Computed values

Within HSE, gold substituting for silicon with added hydrogen close to the interface between SiO2 and Si(001) (3.6 Å on the silicon side of interface no. 1) (remark: one site in one model) is found to have an integrated spin density in charge state -2 of 0.00 μ_B.
Within HSE, interstitial O near the interface of SiO2 on 4H-SiC(11-20) (3.5 Å into the amorphous SiO2 from interface 1, bonded to 1 O + 1 Si at charge +1, bonded to 2 Si at charge -2) (remark: one site in one model) is found to have an integrated spin density in charge state 0 of 0.00 μ_B, an O–O bond length, the shortest bond of the O atom, in charge state 0 of 1.436 Å and an IAO atomic charge of O for the defect in charge state 0 of -0.49 e.
Within HSE, the F-decorated V_O near the interface between the (001) face of monoclinic HfO2 and amorphous SiO2 (d = 0.7 Å from interface 1 into m-HfO2) (remark: one site in one model; its rebonding leaves an atom further out short of a bond) is found to have an integrated spin density in charge state -1 of 0.00 μ_B, a d(F–Hf), shortest bond of the F atom, q = -1 of 2.030 Å and an IAO atomic charge of F for the defect in charge state -1 of -0.43 e.
the H-decorated V_O near the interface between SiO2 and GaN(1-100) (within non-crystalline SiO2, 0.7 Å from interface no. 1) was studied in HSE (remark: one site in one model; the passivant doesn't stay bonded at the defect; its depth differs with its charge), where its integrated spin density in charge state +2 equals 1 μ_B, its d(H–O), shortest bond of the H atom, q = +2 equals 1.014 Å, its IAO atomic charge of H for the defect in charge state +2 equals 0.41 e and its max. Hirshfeld spin per atom (Ga, q = +2) equals 0.50 μ_B.
V_In near the Al2O3/In0.5Ga0.5As(110) interface (depth 2.6 Å in In0.5Ga0.5As from interface 2, the lower (110) In0.5Ga0.5As face in contact with Al2O3, bonded to 4 As) was studied in HSE (remark: one site in one model; the defect moves or rebonds away from this site), where its integrated spin density in charge state -1 equals 0.00 μ_B and its shortest As···As separation across the vacancy, charge state -1 equals 3.42 Å.